Computed values

1. beta-Si₃N₄, Ta interstitial defect, charge 0, spin 1/2, about S6 symmetry, nucleus: N with 3 Si at 1.72 to 1.74 Å, 3.34 Å from the atom with the most spin, mean of 6 alike: r2SCAN on HSE06 geometries (remark: in a test radical the isotropic part was over 25% off the all-electron value) isotropic ¹⁴N hyperfine coupling a 2.95 MHz, axial ¹⁴N hyperfine coupling b (A∥ = a + 2b) 0.66 MHz